Calculated properties

At the scalar-relativistic PBE0 level, an isolated Cu⁰–Sr⁰ atom pair (lowest-lying state found, measured from the free-atom dissociation limit) (remark: not checked against measurements) shows an interaction energy (0.25 Å apart) of 11153.1 eV, an interaction energy (0.3 Å apart) of 7246.2 eV, an interaction energy (0.35 Å apart) of 4820.9 eV, an interaction energy (0.4 Å apart) of 3363.7 eV, an interaction energy (0.45 Å apart) of 2407.4 eV and an interaction energy (0.5 Å apart) of 1753.4 eV. At the r²SCAN level, tetragonal P42/nmc ZrO2 with Ce substituting 6.25% of the cations (unstressed, disorder represented by a single Zr30Ce2O64 quasirandom cell) (remark: the same calculation in r2SCAN+rVV10 missed its lab check) shows an energy relative to the polar Pca21 phase of 21.1 meV per formula unit.